Calculated properties

| compound | symmetry | functional | volume by the RPA [Å³ per atom] |
|---|---|---|---|
| RbAuPb2 | Cmcm | the RPA on the volume (on r2SCAN's orbitals) | 31.08 |